r²SCAN on HSE06 geometries run on monoclinic HfO2 (P21/c), S on O's site next to Ti on Hf's site, charge -2, spin 1, on the O site with 3 Hf at a mean 2.08 Å, about C1 symmetry, nucleus: Hf with 6 O at 2.02 to 2.29 Å and 1 S at 2.51 Å, 3.46 Å from the atom with the most spin finished: local spin population from Voronoi analysis = 0.012 electrons
hybrid DFT (HSE06) run on 4H-silicon carbide (No. 186), Si-site Ti neighboring the O interstitial, 4H polytype, charge +1, spin 1/2, on the quasi-cubic site of Si, about Cs symmetry, nucleus: Ti with 1 O at 1.93 Å and 5 C at 1.97 to 2.83 Å, part of the defect, 2.35 Å from the atom with the most spin finished: local spin population from Voronoi analysis = 0.136 electrons, p contribution to the site's PAW-sphere spin magnetisation = 0.004 electrons, d-orbital spin population in the atom's PAW sphere = 0.123 electrons